Computed values

## adsorbed Si₃H₈ on tetragonal MoSi₂(112) (Si termination, 12.1 O/nm² preadsorbed), 1.24 nm² surface supercell
rev-vdW-DF2 results
remark: the surface itself rearranges; the layer has a lower arrangement that the search missed; may include a further rebuilding of the surface
closest H(ads)–Si(surf) contact: 1.83 angstrom
longest intra-adsorbate Si-H bond length: 1.55 angstrom
r(Si–Si) within the adsorbate: 2.36 angstrom